Within PBE0-D3(BJ) on r2SCAN+rVV10 geometries, the reaction Ge-Ge + NH3 → Ge-NH2 + H-Ge of one molecule with one Ge-Ge bond in amorphous GeSe (at one 2.5 Å bond picked for a low transition state and for a low product, with the attacked Ge bonded to 3 Se and 1 Ge, and the leaving Ge to 4 Ge at angles of 82°, 107° and 112° to the bond) (remark: not checked against measurements; a learned potential made the glass) is found to have an energy of the molecule beside the bond before it reacts (relative to the free gas and the empty glass) of -0.08 eV.
Within PBE0-D3(BJ) on r2SCAN+rVV10 geometries, the reaction S-S + HBr → S-Br + H-S of one molecule with one S-S bond in GeS2 glass (at one 2.06 Å bond picked for a low transition state, with the attacked S bonded to 1 S and 1 Ge, and the leaving S to 2 S at an angle of 107° to the bond) (remark: not checked against measurements; a learned potential made the glass) is found to have an energy of the molecule beside the bond before it reacts (relative to the free gas and the empty glass) of -0.38 eV.
The reaction Ge-Se + H2O → Ge-OH + H-Se of one molecule with one Ge-Se bond in GeSe2 glass (at one 2.41 Å bond picked for a low transition state, with the attacked Ge bonded to 4 Se, and the leaving Se to 2 Ge at an angle of 108° to the bond) was studied in r2SCAN on r2SCAN+rVV10 geometries (remark: not checked against measurements; a learned potential made the glass), where its energy of the molecule beside the bond before it reacts (relative to the free gas and the empty glass) equals -0.26 eV.